Simulation summary

Q: What does DFT (LDA) give for the (010) surface of CoCrP2 (P21/m) (7.7 Å film)?
A: The N(E) within ~0.2 eV of EF is 0.923 states/eV per atom, the DOS spin polarization near EF is -5.70 % and the largest local spin magnetic moment μ_spin is 1.101 μB.

Q: What does WC give for a (101) film of BaRu2As2 (about 8 Å thick (on the ordered crystal's own axes), with Bi for the outermost As)?
A: The N(E) within ~0.2 eV of EF is 0.970 states/eV per atom.

Q: What does DFT (r2SCAN) give for the (110) surface of Au3InSb2 (No. 139) (film 5.6 angstroms in thickness)?
A: The N(E) within ~0.2 eV of EF is 0.546 states/eV per atom.

Q: What does DFT-PBEsol give for gadolinium monosilicide (GdSi) (No. 62)?
A: The N(E) within ~0.2 eV of EF is 0.714 states/eV per atom, the DOS spin polarization near EF is -29.10 % and the largest local spin magnetic moment μ_spin is 7.096 μB.

Task: estimate the rVV10 result for ScHCl (No. 166).
Answer: N(E) within ~0.2 eV of EF 0.222 states/eV per atom

Task: estimate the DFT (r2SCAN) result for the (100) surface of HfNiGe2 (No. 31) (film 3.9 angstroms in thickness).
Answer: N(E) within ~0.2 eV of EF 0.348 states/eV per atom

Task: estimate the optPBE-vdW result for CaZn2Sb2 (No. 38).
Answer: N(E) within ~0.2 eV of EF 0.109 states/eV per atom

Q: What does hybrid DFT (HSE06) give for a slab cut parallel to the (100) plane of Fe4Ni5 (slab thickness ca. 11 Å, Miller indices {110} in the underlying cubic lattice, Mn substitution at the outermost Fe positions)?
A: The N(E) within ~0.2 eV of EF is 0.228 states/eV per atom, the DOS spin polarization near EF is 7.73 % and the largest local spin magnetic moment μ_spin is 4.174 μB.